Simulation summary

Formula; Space group; Case; Theory; Result
yttrium scandium indium nitride (YScIn2N4); I-4m2; +4.5% biaxial strain in (001), no Poisson relaxation; PBEsol; "energy difference ΔE with respect to the unstrained lattice 52.40 meV atom⁻¹; average in-plane stress (tensile positive) 12.96 GPa"
BaSeO4; I4_1/amd; -; HISS+SOC; calculated minimum direct band gap 7.025 eV